{"compound": "Ca2NiSi2", "space_group": "C2/m", "method": "r2SCAN meta-GGA", "formation energy [eV/atom]": -0.55}
{"compound": "CsH", "space_group": "Pm-3m", "system": "(110) surface", "method": "r2SCAN+rVV10", "remark": "about 0.4 eV less on a face of like energy", "semilocal electron affinity [eV]": 0.01, "semilocal ionisation energy [eV]": 3.13}
{"compound": "Y2GaGe", "space_group": "Cmcm", "method": "r2SCAN meta-GGA", "volume [Å³/atom]": 25.2}
{"compound": "Au1 Zr1", "space_group": "P4/mmm", "method": "r2SCAN meta-GGA", "density [g/cm³]": 11.93, "cohesive energy [eV/atom]": 4.90, "states at Fermi level [per eV per atom]": 0.88}
{"compound": "O12 Ta2 Y5", "space_group": "C2/m", "method": "r2SCAN meta-GGA", "bulk modulus [GPa]": 164}
{"compound": "InAlCl4", "space_group": "P21/c", "method": "r2SCAN meta-GGA", "density [g/cm³]": 2.62, "energy above competing phases [meV/atom]": -42, "cohesive energy [eV/atom]": 3.44}
{"compound": "HfPd4PtPb2", "space_group": "I4/mmm", "method": "r2SCAN meta-GGA", "magnetic moment [μB/atom]": 0.00}
{"compound": "BaTa2O3(PO4)2", "space_group": "R32", "method": "r2SCAN meta-GGA", "magnetic moment [μB/atom]": 0.00}
{"compound": "C18 In1 Si17 Ta36", "space_group": "Cm", "method": "r2SCAN meta-GGA", "bulk modulus [GPa]": 225}
{"compound": "(010) S3 Sc5 Se5 surface", "space_group": "P21", "method": "r2SCAN+rVV10", "surface energy [J/m2]": 0.51}
{"compound": "Mg2NiN2", "space_group": "R-3m", "system": "(10-10) surface", "method": "r2SCAN+rVV10", "surface energy [J/m2]": 1.37}
{"compound": "KLaS2", "space_group": "R-3m", "method": "r2SCAN+rVV10", "formation energy [eV/atom]": -2.21}
{"compound": "Cu5 Sc3", "space_group": "P4/mmm", "method": "DFT (PBEsol)", "volume [Å³/atom]": 15.1}
{"compound": "Li3CuGa4S8", "space_group": "P-4", "system": "(101) surface", "method": "r2SCAN meta-GGA", "surface energy [J/m2]": 0.59}
{"compound": "As2 B1 Ga1", "space_group": "Pna21", "system": "H_i defect", "method": "r2SCAN, against HSE06's band edges", "defect's donor level, below the conduction-band bottom [eV]": 1.13, "defect's acceptor level, above the valence-band top [eV]": 0.35, "defect's deepest level, from the nearer band edge [eV]": 0.35, "formation energy of interstitial H⁺ at the valence-band top [eV]": 1.81}
{"compound": "La1 Ni2 Zn5", "space_group": "Immm", "method": "r2SCAN meta-GGA", "shear modulus [GPa]": 29, "Young's modulus [GPa]": 78}
{"compound": "Ru3BiSb5", "space_group": "Pc", "method": "r2SCAN+rVV10", "formation energy [eV/atom]": -0.23}
{"compound": "Ir5 Mn3", "space_group": "Cmmm", "method": "r2SCAN meta-GGA", "density [g/cm³]": 16.97, "energy above competing phases [meV/atom]": 36, "cohesive energy [eV/atom]": 5.97, "states at Fermi level [per eV per atom]": 0.77}
{"compound": "AgPO3", "space_group": "C2/c", "method": "r2SCAN meta-GGA", "magnetic moment [μB/atom]": 0.00}
{"compound": "(01-11) Br18 Hg8 Mg9 surface", "space_group": "P-3m1", "method": "r2SCAN meta-GGA", "remark": "perhaps lowered by a distortion", "surface energy [J/m2]": 0.12}
{"compound": "Ir2PtGe7", "space_group": "I4/mmm", "system": "(112) surface", "method": "r2SCAN meta-GGA", "surface energy [J/m2]": 0.61}
{"compound": "lonsdaleite Ge", "method": "HSE06 hybrid DFT", "theoretical band gap [eV]": 0.39}
{"compound": "(10-10) Bi3 Sc5 surface", "space_group": "P63/mcm", "method": "r2SCAN+rVV10", "surface energy [J/m2]": 0.96}
{"compound": "(11-20) B2 O4 Pb1 surface", "space_group": "R3c", "method": "r2SCAN meta-GGA", "surface energy [J/m2]": 0.50}
{"compound": "Ag1 S1", "space_group": "R-3m", "method": "r2SCAN+rVV10", "magnetic moment [μB/atom]": 0.00}
{"compound": "CuAlP2Se6", "space_group": "R3", "method": "vdW-DF3-opt2", "formation energy [eV/atom]": -0.28}
{"compound": "K2Li2TlHg2VS8", "space_group": "P222", "method": "r2SCAN meta-GGA", "magnetic moment [μB/atom]": 0.00}
{"compound": "BeCd7SnSi7As12P4", "space_group": "P1", "method": "B3LYP", "energy above competing phases [meV/atom]": 35}
{"compound": "Ir1 Po1 Si1", "space_group": "P21/c", "method": "r2SCANh", "volume [Å³/atom]": 20.5}
{"compound": "C6 Sc6 U1", "space_group": "R-3", "method": "r2SCAN meta-GGA", "volume [Å³/atom]": 14.7}
{"compound": "Ba4 O12 Sc3 Tc1", "space_group": "R-3m", "method": "r2SCAN meta-GGA", "magnetic moment [μB/atom]": 0.00}
{"compound": "(211) cubic Laves phase NaAu2 surface", "method": "r2SCAN meta-GGA", "surface energy [J/m2]": 0.79}